Simulation summary

formula; case; theory; remark; net Ru GPC at 100 °C [atoms/nm²]
RuCp2–O2–H2 thermal Ru ALD process on Ru(10-11); doses: 10 Pa for 2 s then 100 Pa for 10 s then 100 Pa for 10 s, with 5 s purges; a mean-field microkinetic model on optB88-vdW//rev-vdW-DF2 (worse than guessing on published processes); "this model missed its lab check; the model has no sink for the precursor's carbon, so any that stays limits growth; no growth of Ru; that may be false, as this functional puts deposition too far uphill"; 0.00